{"compound": "PbInSb", "space_group": "P63mc", "system": "on the lattice of InSnSb", "method": "HSE06", "D(E) averaged from about 0.2 eV below to about 0.2 eV above E_F [states/eV per atom]": 0.311}
{"compound": "Nb2MoC", "space_group": "Cmcm", "system": "on the lattice of MoCr2C", "method": "PBEsol", "D(E) averaged from about 0.2 eV below to about 0.2 eV above E_F [states/eV per atom]": 0.447}
{"compound": "V2La2C3", "space_group": "C2/m", "method": "PBEsol", "D(E) averaged from about 0.2 eV below to about 0.2 eV above E_F [states/eV per atom]": 0.631}
{"compound": "UNi2P2", "space_group": "I4/mmm", "system": "+2.25% uniaxial strain along [110]", "method": "HISS", "D(E) averaged from about 0.2 eV below to about 0.2 eV above E_F [states/eV per atom]": 0.280, "DOS spin polarization near E_F [%]": 32.48, "maximum atom-resolved spin moment [μB]": 2.001}